Calculated properties

Calculations on monoclinic Ba3In2Ge4 (space group C2/m) with PET-OMat-S (machine-learned potential) yield a G_Hill of 21.66 GPa, a Hill Young's modulus EH of 54.23 GPa, a VRH Poisson's ratio of 0.252, a longitudinal wave velocity of the polycrystalline aggregate of 3.386 km s⁻¹, a transverse sound velocity vt of the polycrystalline aggregate of 1.951 km s⁻¹ and a Debye temperature (elastic) of 207.1 K.
Calculations on rhombohedral ordered Rb0.8K0.2H (space group R-3m) with SevenNet-0 (machine-learned potential) yield a G_Hill of 6.83 GPa, a Hill Young's modulus EH of 17.75 GPa, an elastic stiffness c11 of 23.71 GPa, an elastic stiffness c12 of 10.42 GPa, an elastic stiffness c13 of 10.48 GPa and an elastic stiffness c33 of 22.38 GPa.
With PET-MAD-S 1.6 (machine-learned potential), we obtain for Sc2Te (space group C2/m) a G_Hill of 22.32 GPa, a Hill Young's modulus EH of 57.64 GPa, a VRH Poisson's ratio of 0.291, a longitudinal wave velocity of the polycrystalline aggregate of 4.078 km s⁻¹, a transverse sound velocity vt of the polycrystalline aggregate of 2.213 km s⁻¹ and a Debye temperature (elastic) of 246.8 K.
Calculations on orthorhombic Ir5Pt (space group Cmmm) with MACE-MPA-0 (machine-learned potential) yield a G_Hill of 186.7 GPa, a Hill Young's modulus EH of 484.1 GPa, a VRH Poisson's ratio of 0.296, a longitudinal wave velocity of the polycrystalline aggregate of 5.406 km s⁻¹, a transverse sound velocity vt of the polycrystalline aggregate of 2.909 km s⁻¹ and a Debye temperature (elastic) of 396.5 K.
With PBEsol, we obtain for rhombohedral Cs2Sn2O3 (space group R-3m) a G_Hill of 18.24 GPa, a Hill Young's modulus EH of 43.91 GPa, an elastic stiffness c11 of 79.59 GPa and an elastic stiffness c12 of 21.18 GPa.
With PET-MAD-S 1.6 (machine-learned potential), we obtain for orthorhombic ScRhAs (space group Pnma) a G_Hill of 64.09 GPa, a Hill Young's modulus EH of 164.2 GPa, a VRH Poisson's ratio of 0.281, a longitudinal wave velocity of the polycrystalline aggregate of 5.265 km s⁻¹, a transverse sound velocity vt of the polycrystalline aggregate of 2.906 km s⁻¹ and a Debye temperature (elastic) of 380.6 K.
With PBEsol, we obtain for monoclinic MgCdZnS3 (space group Cm) a G_Hill of 21.82 GPa, a Hill Young's modulus EH of 58.85 GPa and a VRH Poisson's ratio of 0.349.
Calculations on rhombohedral La2S3 (space group R-3c) with r²SCAN yield a G_Hill of 18.94 GPa, a Hill Young's modulus EH of 51.35 GPa, an elastic stiffness c11 of 97.92 GPa, an elastic stiffness c12 of 62.21 GPa, an elastic stiffness c13 of 43.56 GPa and an elastic stiffness c33 of 63.50 GPa.
Calculations on rhombohedral ordered InP0.25Sb0.75 (space group R3m) with PET-OMAD-S (machine-learned potential) yield a G_Hill of 20.60 GPa, a Hill Young's modulus EH of 53.65 GPa, an elastic stiffness c11 of 75.49 GPa, an elastic stiffness c12 of 29.49 GPa, an elastic stiffness c13 of 28.32 GPa and an elastic stiffness c33 of 83.99 GPa.
With SevenNet-0 (machine-learned potential), we obtain for monoclinic Fe4Pt3Ni (space group C2/m) a G_Hill of 33.54 GPa, a Hill Young's modulus EH of 90.59 GPa and a VRH Poisson's ratio of 0.351.
With HSE06, we obtain for tetragonal Sr4Ti2MoRuO12 (space group I4/mmm) a G_Hill of 103.9 GPa, a Hill Young's modulus EH of 262.3 GPa, a highest Γ-point phonon frequency of the simulation cell of 821.5 cm⁻¹, a VRH Poisson's ratio of 0.262, a longitudinal wave velocity of the polycrystalline aggregate of 7.477 km s⁻¹ and a transverse sound velocity vt of the polycrystalline aggregate of 4.245 km s⁻¹.
Calculations on tetragonal Fe3AlSi2 (space group P4/mmm) with MACE-MPA-0 (machine-learned potential) yield a G_Hill of 142.2 GPa, a Hill Young's modulus EH of 363.1 GPa, an elastic stiffness c11 of 446.8 GPa, an elastic stiffness c12 of 180.2 GPa, an elastic stiffness c13 of 190.9 GPa and an elastic stiffness c33 of 417.2 GPa.